| crystal | space group | case | method | remark | result |
|---|---|---|---|---|---|
| Bi₃PO₇ | P1̄ | - | PBE | - | hole mass (harmonic mean over directions) 1.568 m_e |
| In2Ga6Se5S3 | P3m1 | +0.8% uniaxial strain along [11-20] | PBE+D3(BJ) | - | hole mass (harmonic mean over directions) 0.250 m_e; energy relative to the unstrained cell 0.340 meV/atom; uniaxial stress, positive in tension 0.627 GPa |
| Ba₂ZrTiO₆ | Amm2 | +1% uniaxial strain along [100] | LDA+U | - | hole mass (harmonic mean over directions) 1.335 m_e |
| NaTaO₃ | Pnma | - | PBEsol | - | hole mass (harmonic mean over directions) 1.922 m_e |
| AlNbO₄ | P4̄m2 | - | r2SCAN | doubtful | hole mass (harmonic mean over directions) 1.074 m_e |
| HfO₂ | Pca2₁ | -2% biaxial strain in the (001) plane | PBEsol | doubtful | hole mass (harmonic mean over directions) 1.290 m_e; energy relative to the unstrained cell 14.40 meV/atom |
| Ga₂InN₃ | R3 | +1.6% uniaxial strain along [0001], other dimensions held | mBJ | - | hole mass (harmonic mean over directions) 0.514 m_e |
| Ga₅PAs₄ | Cm | - | TPSS | - | hole mass (harmonic mean over directions) 0.118 m_e |